Calculations on Ru randomly substituted for Ni in nickel monosilicide (Pnma, no. 62) (12% of Ni sites, equivalent to 6.2 per 100 total lattice sites) with DFT (PBEsol) (remark: a cell changed shape, which a film might not allow) yield a typical distance from Ru to the nearest Ru of 3.55 Å, a typical distance from Ru to the nearest Ni of 2.73 Å, a typical distance from Ru to the nearest Si of 2.32 Å, a typical distance from Ni to the nearest Ni of 2.67 Å, a typical distance from Ni to the nearest Si of 2.28 Å and a typical distance from Si to the nearest Si of 2.62 Å.